Computed values

tetragonal Hf2Ir2Au intermetallic (space group P4/mbm) | DFT (r2SCAN) | ρ × λ (worst axis): 18.5 ×10⁻¹⁶ Ω m²
hexagonal Y3Sc intermetallic (space group P6_3/mmc) | DFT (r2SCAN) | shortest Y–Y distance: 3.49 angstrom | NN Y–Sc separation: 3.50 angstrom
rhombohedral tin vanadium bromide (SnV3Br8) (space group R-3m) | hybrid DFT (HSE06) | size of the largest magnetic moment inside any vanadium atomic sphere: 2.62 μB
monoclinic C12H8CoN4O2 (space group P2_1/c) | r2SCAN+rVV10 | number of electrons in occupied 2p states per N atom: 3.3 | VBM-referenced center of mass of the occupied N 2p partial DOS: -5.13 eV | number of electrons in occupied 1s states per H atom: 0.6 | VBM-referenced center of mass of the occupied H 1s partial DOS: -6.97 eV
Y2ScTe3 (space group Immm) | r2SCAN+rVV10 | second-order elastic constant C44: 12.7 GPa | second-order elastic constant C55: 75.9 GPa | second-order elastic constant C66: 13.1 GPa
monoclinic rubidium uranium telluride (Rb2UTe3) (space group C2/m) | hybrid DFT (HSE06) | theoretical direct gap E_g^dir: 2.01 eV
monoclinic MnAgAs2O7 (space group C2) | r2SCAN+U | K/μ: 4.80 | P-wave velocity V_P: 5.01 km/s | transverse elastic wave velocity v_t: 2.02 km/s | average sound velocity: 2.29 km/s | characteristic Debye temperature Θ: 293 K | minimum lattice thermal conductivity: 0.93 W/m-K
tetragonal strontium ruthenium niobium oxide (Sr2RuNbO6) (space group I4/m) | DFT (r2SCAN) | average Bader charge of Sr: 1.64 e | average Bader charge of Ru: 1.62 e | average Bader charge of Nb: 2.74 e | average Bader charge of O: -1.27 e
rhombohedral sodium copper fluoride (Na6CuF12) (space group R-3) | DFT (r2SCAN) | ΔH_f: -2.24 eV/atom
RhZn2Al (space group I-4m2) | DFT (r2SCAN) | wavelength at the reflectance minimum: 550 nm | reflectivity at the dip: 42 %
trigonal SnMgTeO6 (space group P321) | DFT (r2SCAN) | ΔH_f: -1.83 eV/atom
tetragonal Ni6Cu2Al intermetallic (space group P4_2/mnm) | DFT (r2SCAN) | average Bader charge of Ni: -0.27 e | average Bader charge of Cu: -0.21 e | average Bader charge of Al: 2.01 e